Simulation summary

At the AK13 level, Al2Cd2S2Se3 [No. 164] shows a computed energy band gap of 1.70 eV. According to DFT-PBEsol, Cu2GeTe3 [No. 44] (+1% uniaxial strain along [001]) has an atomic volume of 26.2 Å3/atom.